Q: What does DFT-PBEsol give for ZnNbCu4 (F-43m)?
A: The K0 is 168 GPa.

Q: What does DFT-r2SCAN give for Sr2CaWO6 (C2/m, #12)?
A: The average ε∞ is 3.997 and the orientationally averaged refractive index in the long-wavelength limit is 1.999.

Task: estimate the DFT-PBEsol result for InAl2N3 (P3m1, #156) ((10-10)-plane biaxial strain: +0.75%).
Answer: softest optical mode frequency at q = 0 (negative if unstable) 60.24 cm^-1

Task: estimate the DFT-PBEsol result for LiScAuIn (F-43m, #216).
Answer: average volume per atom 18 Å³/atom

Q: What does rev-vdW-DF2 give for Sr2ZnAl (R3m, #160)?
A: The average volume per atom is 35 Å³/atom.

Task: estimate the DFT-r2SCAN result for CoGa2 (P4/mmm, #123).
Answer: average volume per atom 15 Å³/atom

Q: What does PET-OMat-S (machine-learned potential) give for Ba3SrPb2S8 (C2)?
A: The softest optical mode frequency at q = 0 (negative if unstable) is 43.19 cm^-1.

Task: estimate the r²SCAN+SOC result for 1T-SiTe2 (in the AsTe2 lattice) (remark: doubtful).
Answer: average Fermi velocity 6.853 10⁵ m/s